Calculated properties

DD-PBE0 run on O-vacancy defect in an a-In-Hf-O film composition of In:Hf = 5:1 (atomic), sample of 20 electron-trapping sites, Fermi energy at the conduction band edge (remark: a learned potential made the glass; not checked against measurements) finished: sites stable in the +2 charge state, as a share of all sites = 65 %, sites stable in the 0 charge state, as a share of all sites = 35 %